DFT results

Compound & Case & Method & Remark & Result \\
\hline
corundum (alumina) & Rh_Al center, total magnetization (μB): 2 for q = -2, 1 for q = -3 & DD-r²SCAN & one charge is never the lowest (negative U) & transition level above valence band (-2/-3) 9.36 eV; transition level below conduction band (-2/-3) 0.79 eV \\
Si DB with Si_2O backbonding near the interface of HfO2/SiO2/Si(001) & 0.5 Å into the Si from interface 4, the lower (001) face of Si against SiO2, total charge +1, reaction: Si-H + H in a bond of the channel → bare Si + H2 & DFT-r2SCAN & one path at one site in one model; the same calculation in HSE06 missed its lab check & forward barrier 1.19 eV; reverse barrier 0.87 eV; reaction energy (final less initial state) 0.33 eV \\
amorphous SiO2 with 4.1 OH/nm² & reaction O-H* + O-SiH2(NHtBu)* → (O)2SiH2* + tBuNH2 (later ligand exchange; following O-H* + SiH2(NHtBu)2 → O-SiH2(NHtBu)* + tBuNH2; the grafted Si is bonded to one O of the surface), A = 1.45 nm² per surface cell & ωB97M-V//r²SCAN+rVV10 with a CCSD(T) cluster correction & not checked against measurements; may be largely strain; one patch of a glass that a learned potential made & reaction energy (to the separated products) 0.78 eV; reaction energy (to the adsorbed products, before desorption) 0.10 eV; desorption energy of the gaseous product 0.68 eV \\
gas-phase dissociative electron attachment e⁻ + Mg(vinyl)Cl → MgCl⁻ + C2H3 & - & CCSD(T)//ωB97X-D3(BJ) & not checked against measurements & thermochemical threshold energy at 0 K 1.49 eV \\
gaseous HfF⁻ & anion of: hafnium monofluoride & ωB97M-V//ωB97X-D3(BJ) & more diffuse functions might bind the anion more; the ion is at best metastable & ground-state spin multiplicity 3 \\
free-standing (110) slab of polar orthorhombic (Pca21) ZrO2 with 7 cation layers & bulk polarization along c, pristine surfaces & r²SCAN+rVV10 & not checked against measurements & mean bond length in cation layer 1 (counted from the face with the higher vacuum level) 2.043 Å; mean bond length in cation layer 2 (counted from the face with the higher vacuum level) 2.148 Å; mean bond length in cation layer 3 (counted from the face with the higher vacuum level) 2.147 Å; mean bond length in cation layer 4 (counted from the face with the higher vacuum level) 2.148 Å; mean bond length in cation layer 5 (counted from the face with the higher vacuum level) 2.144 Å; mean bond length in cation layer 6 (counted from the face with the higher vacuum level) 2.143 Å \\
gaseous Nb(NtBu)(OH) & name: (tert-butylimido)(hydroxo)niobium & binary-encounter-Bethe (BEB) theory on Hartree-Fock orbitals with an ωB97M-V threshold & not checked against measurements; Hartree-Fock's electronic state may differ from DFT's; a ground state's spin is unsure & peak total electron-impact ionization cross section 19.6 Å²; electron energy at the peak of the ionization cross section 74 eV \\
monoclinic hafnium oxide & Si_Hf-V_O, O site (3 × Hf, 2.04–2.14 Å), q = -2 & DFT-r2SCAN & such values missed their lab check, which had only other elements; the frozen core may make Hf's shifts 10 to 20% too large & initial-state Hf 4f binding-energy shift from the perfect crystal (one atom 2.4 Å from the defect's centre) -0.72 eV; initial-state Hf 4f binding-energy shift from the perfect crystal (one atom 2.6 Å from the defect's centre) -0.11 eV; initial-state Hf 4f binding-energy shift from the perfect crystal (one atom 3.9 Å from the defect's centre) -0.37 eV; initial-state Hf 4f binding-energy shift from the perfect crystal (one atom 4.0 Å from the defect's centre) -0.57 eV; initial-state Hf 4f binding-energy shift from the perfect crystal (one atom 4.3 Å from the defect's centre) -0.58 eV \\
one Mo atom on suspended single-layer 1H-MoSe2 with one O substituting for Se on the upper side & at the site with the largest binding energy & r²SCAN+rVV10 & - & height above the sheet's mid-plane -1.51 Å; Bader charge of Mo 0.85 e; Hirshfeld moment of Mo 0.00 μB; net spin moment 0 μB; shortest Mo-Mo distance 2.16 Å; shortest Mo-Se distance 2.40 Å \\
cleavage of chlorine from surface-bound SiCl3I, with SiCl2I and Cl both staying adsorbed, on NbSi2(10-12) terminated by silicon & - & harmonic transition-state theory on r²SCAN+rVV10//rev-vdW-DF2 & the same calculation in rev-vdW-DF2 missed its lab check on barriers; further bonds break past the saddle & log10 of the forward rate constant in s⁻¹ (200 °C) 5.6; log10 of the forward rate constant in s⁻¹ (300 °C) 6.9; log10 of the forward rate constant in s⁻¹ (400 °C) 7.8; log10 of the backward rate constant in s⁻¹ (300 °C, per site at unit coverages) -4.9; log10 of the reaction probability per collision from the gas (300 °C) -5.2 \\
Nb-doped SnO2 (P42/mnm, 6.25% of Sn sites substituted, 1.7×10²¹ cm⁻³) & periodically repeated neutral dopants, lattice constants fixed at the undoped r2SCAN values, no SOC & DFT-r2SCAN & not checked against measurements; dopant states pin the Fermi level, so the carrier count is an estimate & mean energy of the lowest majority-spin Nb d level in the conduction band (above the valence band edge) 2.60 eV; bottom of the lowest majority-spin Nb d level in the conduction band (above the valence band edge) 2.41 eV; top of the lowest majority-spin Nb d level in the conduction band (above the valence band edge) 2.66 eV; filling of the lowest majority-spin Nb d level in the conduction band 77 %; share on Nb of the lowest majority-spin Nb d level in the conduction band 74 % \\
gas-phase dissociative electron attachment e⁻ + SiH2(NMe2) → SiH2 + NMe2⁻ & - & B2GP-PLYP-D3(BJ)//ωB97X-D3(BJ) & not checked against measurements & thermochemical threshold energy at 0 K 2.60 eV \\